{"formula": "FeTeO3F", "sg": "P21/c", "case": "(001) surface, 6.2 Å film", "xc": "HSE06", "remark": "not the ground state", "mean distance to the nearest neighbour [Å]": 1.872, "distance between the film's outermost nuclei [Å]": 4.325, "shortest distance between two atoms [Å]": 1.835}